DFT results

At the r2SCAN level, tetragonal BeSr2Si2O7 (P-421m) shows a magnetization M of 0.0 μ_B/atom.

At the r2SCAN+rVV10 level, the (100) surface of ZnAl2Te4 (I-4) shows an ionisation potential from a semi-local functional of 6.02 eV and an electron affinity χ from a semilocal functional of 4.12 eV.

According to r2SCAN, hexagonal PtRe47 (P-62m) has an average volume per atom of 15 Å³/atom.

According to r2SCAN+rVV10, the (111) surface of fluorite ZrO2 has a surface energy per unit area of 1.3 J/m2. Experiment gives ZrO2 (monoclinic, P21/c) a mean surface energy of 3.4 J/m² (surface enthalpy, anhydrous surface, averaged over facets, calorimetry on nanoparticles).

At the r2SCAN level, Li10MgCd2H16 (R-3m) shows a magnetization M of 0.0 μ_B/atom.

At the r2SCAN+rVV10 level, orthorhombic CaTlCl3 (Cmcm) shows a STH binding energy of 0.50 eV, a depth of the in-gap state of the self-trapped hole of 1.51 eV and an activation energy for hole hopping of 0.19 eV.

According to r2SCAN, LiRu2Ge2 (Amm2) has an average volume per atom of 15 Å³/atom.

According to r2SCAN, BaAgGe (P63/mmc) has a heat of formation of -0.5 eV/atom.